Computed values

According to rev-vdW-DF2, the reaction Ru(C6H6)* + O* → Ru* + cyclo[CH(O)CHCHCHCHCH]* on Ru(10-15) (remark: this method puts whole depositions too far uphill) has a reaction energy (each species adsorbed separately) of 1.55 eV.
At the RPBE//rev-vdW-DF2 level, the reaction MoCp2* + H* → Mo(Cp)* + CpH* on Mo(110) (remark: this method puts whole depositions too far uphill) shows a reaction energy (each species adsorbed separately) of 0.78 eV.